Computed values

tetragonal NiCu$_{2}$Hg [P4/mmm] | DFT (LDA) | density of states N(E) averaged over approximately E$_{F}$ ± 0.2 eV 0.293 states/eV per atom | mean Fermi velocity ⟨v$_{F}$⟩ 6.020 10⁵ m/s | arithmetic mean of the Voigt and Reuss shear moduli 61.49 GPa | polycrystalline Young's modulus (Hill) 165.2 GPa | elastic stiffness constant C$_{11}$ 226.3 GPa | elastic stiffness constant C$_{12}$ 161.3 GPa
trigonal Ta$_{3}$TiC$_{2}$ [P3m1] | DFT (r2SCAN) | density of states N(E) averaged over approximately E$_{F}$ ± 0.2 eV 0.526 states/eV per atom
Pt2CuAl [P4/mmm] | DFT (r2SCAN) | density of states N(E) averaged over approximately E$_{F}$ ± 0.2 eV 0.183 states/eV per atom
TaNbB2 [P4/mmm], on the lattice of TaNbC2 | BLYP | density of states N(E) averaged over approximately E$_{F}$ ± 0.2 eV 0.189 states/eV per atom | mean Fermi velocity ⟨v$_{F}$⟩ 5.786 10⁵ m/s